Relaxed structures from a DFT study of a regular Al-O bond near the interface of amorphous Al2O3 on monolayer MoS2

They can include metastable forms and reference structures, such as a clean host or a free molecule. Learned potentials proposed many of the starting structures, and made any amorphous part.

A reaction's end (Al60FH9Mo16O94S32), relaxed in r2SCAN+rVV10:
212
Lattice="12.6898 0 0 0 10.9897 0 0 0 19.6064" pbc="T T T"
S 3.328 1.639 1.435
S 6.48 1.639 1.402
S 9.66 1.639 1.4
S 1.718 4.392 1.438
S 4.892 4.38 1.395
S 8.064 4.386 1.379
S 11.256 4.375 1.38
S 0.149 7.149 1.365
S 3.321 7.145 1.397
S 6.482 7.148 1.388
S 9.641 7.154 1.365
S 4.903 9.889 1.42
S 8.067 9.89 1.394
S 11.232 9.897 1.403
S 0.132 1.658 1.48
S 1.767 9.881 1.453
Mo 9.658 3.486 2.942
Mo 4.91 6.216 2.943
Mo 8.068 6.223 2.931
Mo 11.233 6.226 2.903
Mo 0.126 8.969 2.947
Mo 9.655 8.976 2.949
Mo 1.739 0.734 2.992
Mo 4.91 0.728 2.982
Mo 8.069 0.728 2.955
Mo 11.236 0.724 2.978
Mo 0.133 3.497 3.001
Mo 3.316 3.479 2.98
Mo 6.487 3.475 2.953
Mo 1.725 6.236 2.953
Mo 3.337 8.956 2.983
Mo 6.494 8.969 2.963
S 3.329 1.648 4.539
S 0.136 1.652 4.549
S 6.499 1.652 4.525
S 9.649 1.66 4.508
S 1.728 4.423 4.541
S 4.912 4.394 4.521
S 8.075 4.399 4.501
S 11.219 4.433 4.501
S 0.094 7.132 4.463
S 3.339 7.115 4.502
S 6.494 7.129 4.509
S 9.66 7.134 4.482
S 1.718 9.861 4.517
S 4.918 9.881 4.54
S 8.079 9.887 4.518
S 11.239 9.877 4.52
F 1.597 7.04 6.634
H 2.009 10.679 6.612
H 8.537 6.869 6.764
H 8.991 1.576 6.958
H 3.292 2.362 7.34
O 11.518 3.441 7.291
O 2.336 2.694 7.413
H 2.722 7.472 7.35
O 2.363 10.975 7.465
O 11.651 6.428 7.709
O 8.663 6.895 7.724
O 10.773 9.076 7.714
O 12.429 0.636 7.843
O 9.471 1.514 7.788
O 4.839 2.11 7.813
O 6.793 4.617 8.022
Al 11.222 1.958 8.068
O 4.032 4.884 8.079
O 0.938 8.921 8.071
Al 12.103 4.74 8.238
Al 0.622 7.093 8.151
Al 10.336 7.509 8.242
O 3.253 7.777 8.176
Al 1.387 1.379 8.276
O 1.124 5.298 8.28
Al 12.155 9.886 8.317
Al 5.415 3.658 8.422
Al 2.402 4.16 8.458
Al 2.665 9.51 8.538
O 4.707 10.006 8.482
O 5.869 7.21 8.645
Al 5.318 0.702 8.736
Al 7.316 6.099 8.664
Al 4.261 6.458 8.806
O 6.978 1.153 9.176
O 0.564 2.737 9.298
Al 5.678 8.814 9.399
Al 8.734 1.453 9.456
O 2.403 1.114 9.719
O 10.767 1.934 9.811
O 11.605 4.695 9.943
O 10.204 7.196 9.944
O 0.262 7.287 9.962
O 2.843 3.808 10.126
O 12.148 9.965 10.1
O 5.436 3.491 10.226
O 9.431 10.987 10.213
O 7.009 9.397 10.329
O 2.31 9.666 10.303
O 7.74 6.19 10.376
O 4.968 0.655 10.536
O 3.857 6.218 10.519
Al 1.803 2.518 10.65
O 8.15 2.596 10.712
Al 11.905 3.05 10.726
Al 11.171 0.269 10.844
Al 11.621 6.299 10.764
Al 6.341 1.987 10.899
O 4.767 8.615 10.903
Al 0.665 8.795 10.897
Al 3.259 0.199 10.988
Al 4.153 4.508 11.148
Al 8.345 10.101 11.212
O 12.576 1.218 11.432
Al 9.067 7.143 11.383
Al 3.54 7.603 11.652
O 0.688 3.331 11.848
Al 6.964 5.63 11.844
Al 5.753 9.971 11.806
O 9.302 8.821 11.923
O 7.162 0.198 12.082
O 2.683 1.697 12.143
Al 8.956 3.144 12.144
O 10.699 3.43 12.124
O 10.331 6.154 12.123
O 1.858 7.897 12.11
O 12.671 5.722 12.287
O 5.43 5.025 12.355
O 12.174 8.455 12.367
O 4.037 10.398 12.455
O 10.657 10.843 12.563
O 5.959 2.322 12.667
O 7.81 4.331 12.747
O 3.007 4.417 12.653
O 7.861 6.812 12.805
Al 0.799 1.639 12.901
Al 1.127 4.485 13.127
Al 11.059 4.898 13.127
Al 10.69 9.143 13.132
Al 0.56 7.189 13.157
O 6.321 9.031 13.234
O 8.887 1.835 13.289
O 4.112 7.175 13.336
Al 3.305 2.735 13.646
O 1.471 0.072 13.719
Al 7.161 1.27 13.682
Al 10.401 1.097 13.754
Al 6.181 3.844 13.751
Al 3.215 10.847 13.886
Al 3.511 5.629 14.042
O 12.091 1.581 14.13
O 1.58 2.894 14.162
Al 8.223 5.735 14.162
O 1.681 5.917 14.17
Al 5.016 8.419 14.21
O 12.299 4.376 14.354
O 9.748 4.793 14.36
O 4.426 3.909 14.535
O 9.557 8.655 14.545
O 3.81 1.309 14.688
O 12.204 7.173 14.701
Al 7.589 9.159 14.814
O 6.941 2.634 14.886
O 6.66 5.274 14.862
O 3.748 9.52 14.945
O 11.794 9.77 14.893
O 7.033 10.92 14.864
Al 0.338 -0.001 15.064
O 9.877 0.461 15.267
Al 0.004 2.861 15.426
O 6.122 8.262 15.55
Al 0.151 5.673 15.71
O 3.764 5.913 15.839
O 8.574 6.571 15.782
Al 10.223 7.165 15.819
Al 12.646 8.408 16.004
Al 10.009 4.373 16.094
Al 10.118 9.833 16.085
O 1.252 9.659 16.157
O 0.617 1.308 16.252
O 10.907 2.845 16.289
Al 4.504 4.362 16.312
Al 4.174 1.451 16.44
O 11.11 5.706 16.448
O 0.775 4.146 16.524
Al 2.975 9.545 16.526
O 8.339 9.642 16.491
Al 7.109 2.772 16.649
Al 7.193 5.527 16.647
Al 7.158 0.039 16.706
Al 9.943 1.426 16.736
O 1.073 7.034 16.66
O 8.434 4.145 16.838
O 11.018 8.392 16.808
O 5.822 1.333 16.938
O 3.445 3.02 16.859
O 5.997 4.113 17.107
Al 2.748 6.643 17.138
O 3.104 0.21 17.236
O 8.251 1.46 17.198
Al 5.67 8.1 17.241
O 3.737 8.172 17.354
O 10.648 0.02 17.537
Al 1.447 0.79 17.683
Al 2.065 3.833 17.659
O 6.425 6.673 17.727
O 6.042 9.808 17.748
H 11.452 10.871 18.078
O 2.769 5.294 18.211
H 5.501 10.25 18.412
O 1.577 2.363 18.571
O 0.38 10.809 18.623
H 0.611 9.984 19.05
H 0.962 2.381 19.329

A reaction's end (Al60FH9Mo16O94S32), relaxed in r2SCAN+rVV10:
212
Lattice="12.6898 0 0 0 10.9897 0 0 0 19.6064" pbc="T T T"
S 0.084 7.234 1.346
S 3.272 1.719 1.426
S 6.42 1.723 1.397
S 9.593 1.723 1.396
S 1.652 4.47 1.426
S 4.83 4.465 1.388
S 7.999 4.469 1.373
S 11.188 4.456 1.37
S 3.257 7.228 1.389
S 6.415 7.232 1.384
S 9.572 7.239 1.355
S 1.714 9.963 1.443
S 4.843 9.97 1.412
S 8.002 9.976 1.39
S 11.164 9.983 1.391
S 0.066 1.738 1.47
Mo 6.422 3.559 2.949
Mo 9.592 3.568 2.937
Mo 1.659 6.321 2.938
Mo 4.841 6.299 2.939
Mo 8.002 6.306 2.924
Mo 11.168 6.312 2.888
Mo 0.063 9.056 2.927
Mo 9.591 9.06 2.941
Mo 1.678 0.815 2.979
Mo 4.85 0.809 2.974
Mo 8.007 0.812 2.954
Mo 11.171 0.807 2.97
Mo 0.067 3.576 2.988
Mo 3.255 3.559 2.968
Mo 3.275 9.037 2.977
Mo 6.431 9.052 2.959
S 0.026 7.227 4.441
S 0.074 1.732 4.538
S 3.268 1.727 4.524
S 6.434 1.735 4.521
S 9.586 1.744 4.509
S 1.664 4.502 4.521
S 4.844 4.476 4.515
S 8.01 4.484 4.495
S 11.157 4.519 4.489
S 3.266 7.2 4.5
S 6.429 7.211 4.504
S 9.597 7.217 4.473
S 1.651 9.944 4.502
S 4.855 9.964 4.534
S 8.017 9.969 4.514
S 11.178 9.959 4.509
F 1.46 6.869 6.559
H 2.074 10.574 6.613
H 8.505 6.901 6.793
H 9.179 1.868 7.068
H 1.426 5.502 7.154
H 3.354 2.29 7.29
O 2.385 2.591 7.358
O 11.463 3.511 7.351
O 2.469 10.897 7.439
O 11.749 6.574 7.725
O 10.685 9.154 7.698
O 4.844 2.039 7.826
O 8.643 6.88 7.752
O 12.482 0.659 7.855
O 9.585 1.602 7.9
O 6.742 4.568 8.036
O 0.903 9.04 7.97
O 1.168 5.148 8.065
Al 1.495 1.268 8.233
Al 11.367 2.025 8.189
O 3.923 4.763 8.196
Al 12.016 4.895 8.158
Al 0.898 7.282 8.196
Al 10.345 7.566 8.232
Al 12.106 9.915 8.283
Al 5.364 3.608 8.45
O 2.88 7.62 8.507
O 4.675 9.895 8.512
Al 2.33 3.888 8.6
O 5.731 7.121 8.649
Al 2.687 9.417 8.555
Al 5.281 0.613 8.745
Al 7.239 6.073 8.652
Al 4.067 6.4 8.852
O 6.955 1.057 9.162
O 0.691 2.761 9.226
Al 8.662 1.392 9.431
Al 5.651 8.714 9.437
O 2.506 1.075 9.69
O 11.707 4.84 9.897
O 10.227 7.236 9.938
O 11.031 1.942 9.959
O 0.375 7.312 9.963
O 12.133 9.912 10.065
O 9.496 0.053 10.223
O 5.403 3.395 10.248
O 2.77 3.69 10.274
O 7.028 9.332 10.301
O 2.303 9.672 10.329
O 7.728 6.179 10.357
O 4.994 0.558 10.56
O 3.844 6.122 10.607
Al 1.712 2.31 10.713
O 8.149 2.566 10.673
Al 11.901 3.293 10.735
Al 11.675 6.439 10.786
Al 11.348 0.297 10.861
Al 6.329 1.919 10.913
Al 0.719 8.834 10.915
Al 3.275 0.14 11.018
O 4.792 8.55 10.966
Al 8.373 10.098 11.143
Al 4.134 4.422 11.189
O 0.303 0.937 11.416
Al 9.062 7.148 11.364
Al 3.554 7.534 11.69
Al 6.963 5.599 11.831
Al 5.776 9.927 11.82
O 0.615 3.242 11.882
O 9.307 8.835 11.906
O 7.192 0.163 12.057
Al 8.96 3.121 12.106
O 10.676 3.536 12.07
O 10.372 6.23 12.132
O 2.734 1.64 12.205
O 1.889 7.907 12.164
O 0.015 5.701 12.277
O 12.179 8.395 12.326
O 5.448 4.953 12.366
O 4.068 10.348 12.494
O 10.784 10.836 12.544
O 5.997 2.274 12.681
O 7.834 4.309 12.732
O 3.004 4.368 12.713
O 7.866 6.791 12.783
Al 0.876 1.534 12.97
Al 1.131 4.43 13.136
Al 11.068 4.949 13.132
Al 10.703 9.116 13.088
O 8.943 1.803 13.245
Al 0.595 7.164 13.168
O 6.347 9.001 13.258
O 4.132 7.124 13.38
Al 7.208 1.24 13.677
Al 3.328 2.699 13.684
O 1.531 0.016 13.832
Al 10.438 1.052 13.751
Al 6.21 3.811 13.754
Al 3.272 10.818 13.929
O 12.116 1.554 14.117
Al 3.514 5.587 14.08
O 1.593 2.849 14.185
Al 8.23 5.733 14.156
O 1.681 5.875 14.193
Al 5.032 8.388 14.23
O 12.303 4.351 14.341
O 9.764 4.816 14.356
O 9.59 8.638 14.524
O 4.461 3.869 14.562
O 3.851 1.286 14.73
O 12.226 7.153 14.697
Al 7.604 9.133 14.812
O 7.008 2.611 14.88
O 6.683 5.249 14.861
O 11.829 9.74 14.92
O 7.062 10.899 14.861
O 3.774 9.487 14.993
Al 0.372 10.939 15.135
O 9.889 0.428 15.252
Al 0.017 2.834 15.421
O 6.143 8.236 15.567
Al 0.182 5.646 15.7
O 8.58 6.572 15.776
Al 10.24 7.137 15.809
O 3.767 5.865 15.875
Al 12.662 8.37 16.025
Al 10.033 4.354 16.082
Al 10.144 9.801 16.076
O 0.617 1.291 16.278
O 10.92 2.82 16.262
Al 4.532 4.325 16.331
O 1.258 9.63 16.251
O 11.134 5.682 16.439
Al 4.196 1.427 16.481
O 0.792 4.12 16.517
O 8.364 9.615 16.483
Al 7.145 2.749 16.646
Al 7.218 5.507 16.647
Al 2.995 9.521 16.57
Al 7.183 0.014 16.705
Al 9.963 1.399 16.719
O 1.09 7.003 16.666
O 8.464 4.13 16.834
O 11.027 8.356 16.813
O 5.853 1.312 16.943
O 3.466 2.999 16.896
O 6.032 4.084 17.111
O 8.278 1.435 17.195
Al 2.76 6.615 17.169
O 3.113 0.193 17.272
Al 5.693 8.072 17.257
O 3.757 8.138 17.385
O 10.673 10.987 17.517
Al 1.451 0.774 17.71
Al 2.07 3.815 17.67
O 6.445 6.641 17.737
O 6.066 9.784 17.755
H 11.472 10.872 18.075
O 2.752 5.275 18.25
H 5.555 10.217 18.448
O 1.567 2.355 18.583
O 0.363 10.83 18.669
H 0.535 9.931 18.955
H 0.936 2.383 19.329

A reaction's end (Al60FH9Mo16O94S32), relaxed in r2SCAN+rVV10:
212
Lattice="12.6898 0 0 0 10.9897 0 0 0 19.6064" pbc="T T T"
S 3.291 1.587 1.437
S 6.442 1.587 1.402
S 9.625 1.586 1.397
S 1.684 4.346 1.439
S 4.854 4.329 1.395
S 8.027 4.336 1.375
S 11.22 4.324 1.374
S 0.115 7.1 1.364
S 3.285 7.096 1.399
S 6.444 7.099 1.388
S 9.604 7.105 1.361
S 4.865 9.837 1.423
S 8.03 9.839 1.392
S 11.201 9.845 1.401
S 0.099 1.606 1.476
S 1.73 9.826 1.463
Mo 9.621 3.434 2.936
Mo 4.872 6.166 2.943
Mo 8.031 6.172 2.928
Mo 11.197 6.175 2.896
Mo 9.62 8.927 2.946
Mo 1.703 0.682 2.995
Mo 4.873 0.677 2.984
Mo 8.034 0.677 2.953
Mo 11.202 0.673 2.976
Mo 0.097 3.446 2.996
Mo 3.279 3.429 2.98
Mo 6.45 3.424 2.951
Mo 1.69 6.187 2.955
Mo 0.089 8.914 2.953
Mo 3.302 8.901 2.99
Mo 6.459 8.919 2.964
S 0.099 1.604 4.548
S 3.293 1.598 4.541
S 6.464 1.602 4.524
S 9.613 1.611 4.504
S 4.876 4.344 4.521
S 8.04 4.348 4.497
S 1.69 4.374 4.54
S 11.182 4.383 4.493
S 0.055 7.074 4.464
S 3.304 7.06 4.51
S 6.46 7.077 4.508
S 9.624 7.083 4.478
S 1.682 9.808 4.524
S 4.884 9.829 4.543
S 8.045 9.836 4.516
S 11.201 9.827 4.52
F 1.579 7.148 6.551
H 1.954 10.709 6.619
H 8.517 6.929 6.77
H 8.984 1.59 6.947
H 3.266 2.397 7.313
O 11.5 3.497 7.302
O 2.341 0.043 7.448
O 2.317 2.734 7.395
O 11.649 6.495 7.682
O 8.64 6.941 7.732
O 10.735 9.132 7.706
O 9.454 1.559 7.785
O 4.824 2.115 7.806
O 12.409 0.69 7.851
Al 0.66 7.161 8.012
O 0.912 9.01 8.042
Al 11.203 2.009 8.067
O 6.757 4.651 8.055
O 4.015 4.886 8.092
Al 12.099 4.813 8.216
O 1.122 5.348 8.223
Al 10.33 7.556 8.233
Al 1.377 1.426 8.271
Al 12.119 9.938 8.309
Al 5.394 3.658 8.432
Al 2.367 4.185 8.457
O 4.607 9.993 8.493
O 5.801 7.246 8.62
Al 2.606 9.594 8.562
Al 5.277 0.705 8.735
Al 7.285 6.146 8.658
O 3.03 7.733 8.716
Al 4.25 6.425 8.861
O 6.951 1.143 9.166
O 0.574 2.787 9.295
Al 8.702 1.466 9.439
H 2.41 7.492 9.438
Al 5.607 8.826 9.429
O 2.433 1.176 9.698
O 10.766 1.972 9.813
O 11.631 4.749 9.931
O 10.233 7.231 9.937
O 0.342 7.336 9.922
O 2.823 3.865 10.136
O 12.104 9.986 10.092
O 9.414 0.029 10.208
O 5.413 3.46 10.235
O 6.971 9.412 10.311
O 2.232 9.776 10.335
O 7.726 6.236 10.369
O 4.957 0.644 10.537
Al 1.803 2.554 10.648
O 3.933 6.187 10.596
O 8.132 2.605 10.699
Al 11.91 3.097 10.71
Al 11.671 6.352 10.747
Al 11.161 0.308 10.835
Al 6.334 1.969 10.909
Al 0.655 8.857 10.899
Al 3.236 0.244 11.007
O 4.744 8.634 10.955
Al 4.169 4.478 11.18
Al 8.322 10.112 11.184
O 12.589 1.237 11.415
Al 9.085 7.163 11.373
Al 3.591 7.567 11.727
Al 6.978 5.641 11.845
Al 5.732 9.997 11.825
O 0.685 3.354 11.852
O 9.296 8.847 11.905
O 7.152 0.215 12.068
O 2.682 1.73 12.138
Al 8.962 3.152 12.121
O 10.7 3.47 12.102
O 10.367 6.203 12.117
O 1.897 7.903 12.101
O 0.015 5.753 12.274
O 5.459 5.006 12.374
O 12.198 8.48 12.357
O 4.035 10.443 12.472
O 10.671 10.861 12.556
O 5.96 2.326 12.678
O 7.833 4.344 12.741
O 3.024 4.416 12.679
O 7.88 6.824 12.801
Al 0.797 1.659 12.892
Al 1.137 4.503 13.13
Al 11.07 4.929 13.114
Al 10.693 9.16 13.114
Al 0.59 7.212 13.153
O 6.323 9.048 13.242
O 8.898 1.843 13.266
O 4.145 7.162 13.396
O 1.476 0.091 13.709
Al 7.175 1.282 13.682
Al 3.307 2.744 13.665
Al 10.409 1.109 13.751
Al 6.197 3.854 13.757
Al 3.214 10.854 13.909
O 12.094 1.603 14.122
Al 3.522 5.618 14.086
O 1.581 2.907 14.166
Al 8.237 5.751 14.162
O 1.699 5.926 14.181
Al 5.038 8.434 14.24
O 12.309 4.4 14.343
O 9.766 4.823 14.354
O 9.566 8.672 14.533
O 4.438 3.913 14.561
O 3.803 1.321 14.708
O 12.236 7.199 14.692
Al 7.612 9.174 14.82
O 6.969 2.647 14.886
O 6.677 5.284 14.864
O 11.796 9.794 14.893
O 7.052 10.933 14.863
O 3.767 9.533 14.962
Al 0.349 0.013 15.059
O 9.879 0.485 15.264
Al 0.015 2.878 15.42
O 6.15 8.28 15.568
Al 0.171 5.694 15.704
O 8.582 6.591 15.782
Al 10.23 7.184 15.82
O 3.767 5.906 15.879
Al 12.661 8.424 16.005
Al 10.028 4.393 16.087
O 1.272 9.668 16.123
Al 10.139 9.855 16.079
O 0.625 1.321 16.248
O 10.922 2.864 16.284
Al 4.518 4.361 16.34
O 11.127 5.728 16.438
Al 4.181 1.46 16.459
O 0.788 4.163 16.518
Al 2.983 9.553 16.54
O 8.36 9.659 16.491
Al 7.131 2.785 16.65
Al 7.21 5.54 16.649
Al 7.175 0.052 16.708
Al 9.959 1.444 16.736
O 1.085 7.05 16.668
O 8.454 4.161 16.832
O 11.029 8.409 16.802
O 5.836 1.344 16.934
O 3.454 3.029 16.891
O 6.02 4.121 17.117
O 3.108 0.219 17.249
O 8.266 1.474 17.203
Al 2.752 6.653 17.168
Al 5.687 8.113 17.258
O 3.75 8.181 17.367
O 10.666 0.036 17.528
Al 1.45 0.807 17.684
Al 2.062 3.848 17.674
O 6.438 6.68 17.733
O 6.062 9.822 17.758
H 11.466 10.868 18.073
O 2.752 5.308 18.245
H 5.533 10.261 18.434
O 1.562 2.377 18.577
O 0.387 10.784 18.576
H 0.655 10.082 19.174
H 0.941 2.392 19.328

A reaction's end (Al60FH9Mo16O94S32), relaxed in HSE06+D3(BJ):
212
Lattice="12.6898 0 0 0 10.9897 0 0 0 19.6064" pbc="T T T"
S 3.265 1.763 1.45
S 6.414 1.765 1.423
S 9.588 1.765 1.426
S 4.825 4.507 1.415
S 7.995 4.51 1.404
S 11.181 4.5 1.404
S 0.075 7.274 1.383
S 3.249 7.268 1.417
S 6.409 7.271 1.411
S 9.569 7.279 1.39
S 4.837 10.011 1.436
S 7.998 10.016 1.419
S 11.157 10.024 1.423
S 0.062 1.782 1.488
S 1.645 4.513 1.45
S 1.702 10.004 1.474
Mo 9.586 3.609 2.949
Mo 4.832 6.341 2.947
Mo 7.996 6.346 2.935
Mo 1.652 6.361 2.949
Mo 11.163 6.353 2.907
Mo 0.055 9.096 2.942
Mo 11.167 0.85 2.978
Mo 1.671 0.86 2.985
Mo 4.842 0.851 2.977
Mo 8 0.854 2.961
Mo 0.062 3.617 2.993
Mo 3.248 3.601 2.972
Mo 6.415 3.6 2.956
Mo 3.269 9.079 2.982
Mo 6.424 9.093 2.965
Mo 9.584 9.101 2.953
S 0.025 7.269 4.44
S 0.069 1.774 4.522
S 3.262 1.771 4.508
S 6.425 1.776 4.506
S 9.578 1.783 4.498
S 1.659 4.539 4.505
S 4.836 4.519 4.5
S 8.002 4.523 4.484
S 11.154 4.556 4.483
S 3.258 7.244 4.489
S 6.42 7.252 4.49
S 9.588 7.257 4.466
S 1.649 9.991 4.489
S 4.848 10.006 4.517
S 8.008 10.01 4.501
S 11.171 10.002 4.5
F 1.452 6.84 6.575
H 2.063 10.557 6.634
H 8.51 6.891 6.808
H 9.179 1.851 7.079
H 1.425 5.487 7.175
H 3.359 2.268 7.321
O 2.395 2.566 7.38
O 11.467 3.49 7.365
O 2.452 10.875 7.458
O 11.752 6.542 7.74
O 10.7 9.122 7.715
O 4.852 2.028 7.843
O 8.643 6.866 7.763
O 12.481 0.641 7.871
O 9.581 1.587 7.909
O 6.731 4.566 8.05
O 0.901 9.018 7.984
O 1.173 5.12 8.074
Al 11.364 2.006 8.198
O 3.922 4.75 8.213
Al 12.027 4.865 8.175
Al 0.891 7.263 8.205
Al 10.355 7.538 8.245
Al 1.491 1.253 8.253
Al 12.109 9.896 8.3
Al 5.363 3.597 8.466
O 2.878 7.606 8.52
O 4.671 9.89 8.517
Al 2.336 3.867 8.613
Al 2.675 9.399 8.572
Al 7.233 6.066 8.663
O 5.724 7.114 8.659
Al 5.281 0.604 8.762
Al 4.063 6.387 8.867
O 6.954 1.049 9.179
O 0.696 2.744 9.237
Al 8.664 1.376 9.442
Al 5.634 8.706 9.442
O 2.502 1.058 9.704
O 11.712 4.809 9.907
O 10.229 7.202 9.944
O 11.027 1.921 9.96
O 0.366 7.291 9.966
O 12.141 9.902 10.077
O 9.492 0.034 10.225
O 5.405 3.379 10.257
O 2.777 3.67 10.282
O 7.007 9.33 10.304
O 2.292 9.659 10.339
O 7.723 6.17 10.362
O 4.992 0.54 10.57
O 3.841 6.108 10.617
Al 1.716 2.297 10.723
O 8.157 2.555 10.673
Al 11.911 3.26 10.74
Al 11.673 6.408 10.787
Al 11.349 0.284 10.864
Al 6.34 1.905 10.913
Al 0.714 8.807 10.919
Al 3.271 0.121 11.021
O 4.776 8.542 10.966
Al 8.364 10.081 11.138
Al 4.138 4.407 11.191
O 0.289 0.95 11.417
Al 9.066 7.125 11.368
Al 3.544 7.522 11.688
Al 6.966 5.585 11.834
Al 5.771 9.929 11.804
O 0.624 3.235 11.884
O 9.302 8.816 11.891
O 7.194 0.154 12.047
Al 8.966 3.106 12.104
O 10.681 3.513 12.066
O 10.374 6.208 12.132
O 2.732 1.624 12.211
O 1.879 7.884 12.156
O 0.011 5.68 12.273
O 12.176 8.376 12.323
O 5.452 4.941 12.361
O 4.063 10.336 12.49
O 10.784 10.816 12.536
O 6.012 2.261 12.67
O 7.838 4.294 12.72
O 3.005 4.352 12.712
O 7.873 6.77 12.78
Al 0.873 1.53 12.969
Al 1.13 4.418 13.136
Al 11.073 4.925 13.12
Al 10.699 9.098 13.073
O 8.952 1.785 13.234
Al 0.586 7.141 13.157
O 6.346 8.997 13.235
O 4.125 7.119 13.374
Al 10.443 1.032 13.738
Al 7.217 1.232 13.658
Al 3.318 2.692 13.68
Al 6.214 3.793 13.739
O 1.524 0.011 13.818
Al 3.262 10.823 13.914
O 12.113 1.543 14.107
Al 3.512 5.576 14.063
Al 8.238 5.702 14.14
O 1.589 2.84 14.18
O 1.679 5.865 14.174
Al 5.024 8.399 14.2
O 12.304 4.336 14.332
O 9.768 4.785 14.337
O 4.466 3.852 14.542
O 9.588 8.624 14.501
O 3.843 1.282 14.717
O 12.216 7.134 14.682
O 6.689 5.226 14.843
Al 7.596 9.128 14.784
O 7.06 10.89 14.834
O 7.012 2.595 14.86
O 11.826 9.727 14.906
O 3.774 9.493 14.971
Al 0.372 10.921 15.123
O 9.888 0.41 15.232
Al 0.009 2.819 15.41
O 6.137 8.232 15.53
Al 0.174 5.631 15.685
O 8.593 6.541 15.749
Al 10.247 7.117 15.776
O 3.759 5.836 15.854
Al 12.655 8.356 16.006
Al 10.138 9.78 16.047
Al 10.031 4.337 16.062
O 10.912 2.801 16.249
O 1.259 9.606 16.209
O 0.611 1.276 16.262
Al 4.541 4.308 16.301
O 11.131 5.663 16.419
O 8.356 9.604 16.447
Al 4.194 1.416 16.463
O 0.787 4.103 16.5
Al 2.987 9.511 16.541
Al 7.146 2.734 16.62
Al 7.221 5.487 16.62
O 1.082 6.986 16.639
Al 7.181 0.002 16.67
Al 9.96 1.376 16.696
O 8.463 4.112 16.814
O 11.018 8.336 16.784
O 5.851 1.294 16.918
O 3.472 2.992 16.878
O 6.035 4.066 17.088
Al 2.751 6.599 17.137
O 3.104 0.184 17.247
O 8.275 1.418 17.168
Al 5.689 8.057 17.215
O 3.749 8.123 17.343
O 10.663 10.964 17.494
Al 2.074 3.811 17.642
Al 1.451 0.778 17.692
O 6.441 6.628 17.691
O 6.067 9.76 17.725
H 11.464 10.842 18.04
O 2.735 5.272 18.228
H 5.574 10.183 18.432
O 1.581 2.355 18.568
O 0.355 10.827 18.619
H 0.597 10.058 19.13
H 0.947 2.386 19.303
